DFT results

compound  symmetry  case  theory  result
Co3S4 (tricobalt tetrasulfide)  I41/amd  Ga_Co (4-fold site), 1 in 12  GGA-PBEsol  density of states within about 0.4 eV of the Fermi level 0.618 states/eV per atom; net spin moment of the cell 0.013 μB; largest spin moment on one atom 0.007 μB
Ti2CSn MAX phase  -  -  AM05  density of states within about 0.4 eV of the Fermi level 0.473 states/eV per atom
TaMoS2Se2  P-6m2  I_Se, 1 in 8  r²SCAN  density of states within about 0.4 eV of the Fermi level 0.294 states/eV per atom
NaAlSi  P4/nmm  Na_Al⁰, 24-atom cell  rSCAN  density of states within about 0.4 eV of the Fermi level 0.204 states/eV per atom